Calculated properties

With RPBE, we obtain for a Si dangling bond (backed by two Si and one Ge, a model of the Pb1 centre) near the interface of SiO2 on Si0.75Ge0.25(001) strained to Si (1.0 Å into the Si0.75Ge0.25 from interface 1, total charge 0, reaction: Si-H → bare Si + H in a nearby bond) (remark: one path at one site in one model; the same calculation in HSE06 missed its lab check) a forward barrier of 2.42 eV, a reverse barrier of 0.54 eV and a reaction energy (final less initial state) of 1.89 eV.
Calculations on an inhibitor layer of acetone (bound by acetone → C3H5O* + ½ H2) on bare W(110) (1.48 nm² cell) with RPBE//r2SCAN+rVV10 (remark: r2SCAN+rVV10 missed its lab check on layers' densities and losses) yield a saturation coverage (until sites run out or further molecules gain over 1.9 eV less than the first) of 4.7 molecules per nm².
With scalar-relativistic Hartree-Fock, we obtain for the chromium–iridium neutral-atom pair in isolation (lowest-lying state found, measured from the free-atom dissociation limit) (remark: not checked against measurements; lacks spin-orbit coupling, which matters here) an interaction energy (1 Å apart) of 141.5 eV, an interaction energy (1.1 Å apart) of 86.73 eV, an interaction energy (1.2 Å apart) of 53.32 eV, an interaction energy (1.3 Å apart) of 33.23 eV, an interaction energy (1.4 Å apart) of 21.31 eV and an interaction energy (1.5 Å apart) of 14.22 eV.
Calculations on adsorption structure of SO2 on bare, non-hydroxylated m-HfO2(-111) (intact molecule, surface coverage 0.76 nm^-2) with r2SCAN+rVV10 yield a shortest bond from adsorbate O to surface Hf of 2.18 Å, a shortest bond from adsorbate S to surface O of 1.60 Å and a largest change in S-O bond length on adsorption of 0.090 Å.
With r2SCAN+rVV10, we obtain for BF3 on α-cristobalite SiO2(101) with 4.9 single silanols per nm² (intact molecule, surface coverage 0.61 nm^-2) a shortest bond from adsorbate B to surface O of 1.66 Å, a shortest hydrogen bond (O-H···F, from the surface's H to the acceptor) of 1.78 Å and a largest change in B-F bond length on adsorption of 0.068 Å.
With r2SCAN+rVV10//rev-vdW-DF2, we obtain for BN(C(CH3)(NCH3))(CH3)/Ir(111) (remark: the same calculation in rev-vdW-DF2 missed its lab check) a formation energy (against BH3(g), NH3(g), CH4(g) and H2(g)) of 0.59 eV.
With rev-vdW-DF2, we obtain for a 5-layer stack of WS2 in AbA BaB CbC BcB CbC stacking (site order: bottom to top, uppercase = anion) (remark: not checked against measurements) a mean electrostatic potential at layer 2's atoms minus layer 1's (from the bottom) of 8.9 mV, a mean electrostatic potential at layer 3's atoms minus layer 2's (from the bottom) of 60.8 mV, a mean electrostatic potential at layer 4's atoms minus layer 3's (from the bottom) of -0.3 mV and a mean electrostatic potential at layer 5's atoms minus layer 4's (from the bottom) of -8.1 mV.
With r2SCAN-D4//ωB97X-D3(BJ), we obtain for the gas-phase dissociative ionization e⁻ + YHEt2 → YEt2 + H⁺ + 2 e⁻ (remark: not checked against measurements) a thermochemical threshold energy at 0 K of 16.64 eV.
Calculations on an O atom (bonded to 1 In, 1 Ga and 1 Zn; 2.91 Å from the defect) at an O vacancy (charge 0; the missing O was bonded to 2 Ga and 2 Zn; nearest metals Ga at 1.2 Å, Zn at 1.8 Å, Zn at 1.9 Å, Ga at 2.6 Å and Ga at 2.9 Å) in low-density non-crystalline InGaZnO4 (mass density 5.53 g/cm³) with r²SCAN (remark: such values missed their lab check; a learned potential made the glass) yield a quadrupole coupling C_Q of ¹⁷O of 4.31 MHz and a field-gradient asymmetry η of 0.43.
With LC-ωPBE-D3(BJ)/SMD//B3LYP-D4, we obtain for the H2SO4-induced splitting of the Si–N bond in a water-solvated silicon nitride cluster (Si(NHSiH3)3-NH2) (with 3 extra water molecules treated explicitly, 1 mol L⁻¹ preassembled etchant, via an associative pathway) (remark: this method missed its lab check) a Gibbs energy of the reactant complex relative to the separated reactants (25 °C) of -36.3 kJ/mol, a Gibbs energy of the first intermediate relative to the separated reactants (adduct, 25 °C) of -17.5 kJ/mol, a Gibbs energy of the second transition state relative to the separated reactants (2 H transfers, 25 °C) of -11.7 kJ/mol, a Gibbs energy of the second intermediate relative to the separated reactants (adduct, 25 °C) of -47.2 kJ/mol, a Gibbs energy of the third transition state relative to the separated reactants (Si-N breaks, 25 °C) of -16.5 kJ/mol and a Gibbs energy of the product complex relative to the separated reactants (25 °C) of -91.5 kJ/mol.
With r2SCAN ΔSCF on r2SCAN+rVV10 geometries, we obtain for a surface Al atom (bonded to 3 N and F; 1.8 Å below the adsorbate-free surface's top heavy atom) beside reacted AlCl3 (split into AlCl2 (on Al and F) and Cl (on Al)) on AlN(0001), with three F for every four top Al atoms (coverage 1.00 per nm²) (remark: its lab check passed, but had no case like this; the slab has an unscreened polarization field; other products may be lower) a final-state (screening) part of the Al 2p3/2 shift (relative to the substrate's own line) of 0.27 eV.
With r²SCAN, we obtain for Al3Sc (Pm-3m) (L12 structure, in shear on (111) along [11-2], other stresses relaxed) a shortest Al-Al distance (among the unstrained crystal's neighbours, at the highest stress) of 2.85 Å, a longest Al-Al distance (among the unstrained crystal's neighbours, at the highest stress) of 3.26 Å, a shortest Al-Sc distance (among the unstrained crystal's neighbours, at the highest stress) of 2.85 Å and a longest Al-Sc distance (among the unstrained crystal's neighbours, at the highest stress) of 3.26 Å.
Calculations on the Mn_Si defect in beta-Si3N4 (charge -2, spin 5/2, about Cs symmetry, nucleus: N with 3 Si at 1.73 to 1.76 Å, 3.05 Å from the atom with the most spin) with HSE06 yield a principal ¹⁴N hyperfine value (smallest in size) of 0.35 MHz, a principal ¹⁴N hyperfine value (middle in size) of 0.37 MHz, a principal ¹⁴N hyperfine value (largest in size) of 1.29 MHz and a core-polarization part of the isotropic ¹⁴N hyperfine coupling of -0.12 MHz.
With GGA-PBEsol, we obtain for the band of the up-and-down vibration of H bonded to three Ru (one mode per cell) at the reacting site before the step F* + H* → HF (earlier: HF dissociates at a bond to H) on bare Ru(0001) (1.0 nm² cell) (remark: such values missed their lab check in r2SCAN+rVV10) a harmonic wavenumber of 1129 cm-1.
Calculations on an F atom (bonded to Si of the surface; F-surface Si 1.60 Å) of reacted NF3 (split into N (on Si) and 3 × F (on Si)) on clean Si(100)-p(2×2) surface with asymmetric dimers (coverage = 0.85/nm2) with r2SCAN ΔSCF on r2SCAN+rVV10 geometries (remark: other products may be lower) yield a core-level F 1s binding energy (from the vacuum level of the adsorbate-free surface, calibrated to one measured line) of 690.48 eV.
Calculations on Ru on Zn's site in wurtzite ZnO (P63mc) (charge +2, atom: Zn with 3 O at 1.90 to 1.91 Å, 5.3 Å from the defect) with PBEsol ΔSCF on r2SCAN geometries (remark: such values missed their lab check, which had only other elements) yield a core-level Zn 2p binding-energy shift (relative to the perfect crystal) of 1.32 eV.